DFT results

cubic BN, v_N–C_N, charge -1, spin 1/2, about Cs symmetry, nucleus: B with 4 N at 1.55 to 1.57 Å, 4.5 Å from the atom with the most spin / PBEsol on HSE06 geometries / isotropic ¹¹B hyperfine coupling constant: 7.49 MHz / b(¹¹B) (A∥ = a + 2b): 0.82 MHz / ¹¹B nuclear quadrupole coupling eQV_zz/h: -0.22 MHz / spin-up minus spin-down electron count in the atom's Voronoi cell: 0.006 electrons
wurtzite AlN [P63mc], B on Al's site next to Ga on Al's site, charge +1, spin 1/2, about C1 symmetry, nucleus: B with 3 N at 1.52 to 1.53 Å, part of the defect, 2.7 Å from the atom with the most spin / PBEsol on HSE06 geometries / isotropic ¹¹B hyperfine coupling constant: 1.12 MHz / b(¹¹B) (A∥ = a + 2b): 0.66 MHz / ¹¹B nuclear quadrupole coupling eQV_zz/h: 3.43 MHz / spin-up minus spin-down electron count in the atom's Voronoi cell: 0.003 electrons
4H-SiC, B_C–Al_Si, 4H polytype, charge -1, spin 1/2, on the hexagonal site of Si and the quasi-cubic site of C, about Cs symmetry, nucleus: B with 3 Si at 1.91 Å and 1 Al at 2.12 Å, part of the defect and with the most spin / DD-PBE0 on HSE06 geometries / isotropic ¹¹B hyperfine coupling constant: 18.1 MHz / b(¹¹B) (A∥ = a + 2b): 30.2 MHz / ¹¹B nuclear quadrupole coupling eQV_zz/h: 2.20 MHz / spin-up minus spin-down electron count in the atom's Voronoi cell: 0.454 electrons
alpha-GaN, Cd_Ga–B_Ga, charge 0, spin 1/2, about C1 symmetry, nucleus: B with 4 N at 1.61 to 1.67 Å, part of the defect, 1.61 Å from the atom with the most spin / r2SCAN on HSE06 geometries (remark: in a test radical the isotropic part was over 25% off the all-electron value) / isotropic ¹¹B hyperfine coupling constant: -20.3 MHz / b(¹¹B) (A∥ = a + 2b): 1.54 MHz
quartz (SiO₂) [P3₂21], S_O–B_Si, charge +2, spin 1/2, about C1 symmetry, nucleus: B with 3 O at 1.32 to 1.52 Å, part of the defect, 3.53 Å from the atom with the most spin / r2SCAN on HSE06 geometries (remark: in a test radical the isotropic part was over 25% off the all-electron value) / isotropic ¹¹B hyperfine coupling constant: -0.83 MHz / b(¹¹B) (A∥ = a + 2b): 0.60 MHz
zinc-blende GaAs [F-43m], B on Ga's site next to interstitial H, charge 0, spin 1/2, about C3v symmetry, nucleus: B with 1 H at 1.23 Å and 3 As at 2.12 Å, part of the defect, 3.25 Å from the atom with the most spin / DFT-HSE06 (remark: in a test radical the isotropic part was over 25% off the all-electron value) / isotropic ¹¹B hyperfine coupling constant: 98.6 MHz / b(¹¹B) (A∥ = a + 2b): 11.5 MHz